Within HSE06 on r2SCAN geometries, a Ga atom (neighbours O at 1.84, 1.85 and 1.86 Å; H at 1.54 Å; nearest metal Zn at 2.75 Å; 1.54 Å from the defect) at an O vacancy holding one H (charge -1; as H on metal; the missing O was bonded to 1 In, 1 Ga and 1 Zn; nearest metals In at 1.7 Å, Zn at 1.8 Å, Ga at 2.3 Å, In at 3.7 Å and In at 4.2 Å) in InGaZnO4 in a low-density amorphous state at 4.75 g/cm³ (remark: such values missed their lab check; a learned potential made the glass; metals trap two of the electrons, and in HSE06 such forms are almost never as stable as charge +1) is found to have a nuclear quadrupole coupling constant C_Q of ⁷¹Ga of -24.8 MHz and a quadrupolar asymmetry parameter η_Q of 0.61.